HSE06 ΔSCF on r2SCAN+rVV10 geometries gives a surface O atom (bonded to H and Si, and to Hf of the adsorbate; level with the adsorbate-free surface's top heavy atom) beside the adsorbed product of the step O-HfCl3* + glycol → O-HfCl2(OCH2CH2OH)* + HCl (earlier: HfCl4 binds at O-H and loses Cl as HCl) on (101) face of alpha-cristobalite SiO₂ carrying 4.9 hydroxyls per square nanometre as single silanols (coverage 0.61 × 10¹⁴ cm⁻²) (remark: its lab check passed, but had no case like this; the product may have lower forms) a core-level O 1s binding energy (from the vacuum level of the adsorbate-free surface, calibrated to one measured line) of 539.59 eV and a core-level O 1s binding-energy shift (relative to the substrate's own line) of 1.64 eV.

r2SCAN ΔSCF on r2SCAN+rVV10 geometries predicts that a surface O atom (bonded to 5 Al; 2.1 Å below the adsorbate-free surface's top heavy atom) beside reacted SiH2Cl2 (split into SiH2 (on O) and 2 × Cl (on Al)) on bare α-Al2O3(0001) (coverage 0.73 per nm²) (remark: its lab check passed, but had no case like this; other products may be lower) has a core-level O 1s binding energy (from the vacuum level of the adsorbate-free surface, calibrated to one measured line) of 535.83 eV, a core-level O 1s binding-energy shift (relative to the substrate's own line) of 0.49 eV, an initial-state part of the O 1s shift (relative to the substrate's own line) of 0.57 eV and a final-state (screening) part of the O 1s shift (relative to the substrate's own line) of -0.08 eV.